Calculated properties

## Mg2Zn2CdSe4Te (space group Cm), R3m order with 20% unlike pairs
LDA results
remark: doubtful: it includes the strain energy of another functional's geometry
energy relative to the Cm ordering with 47% unlike pairs: 3.902 meV per atom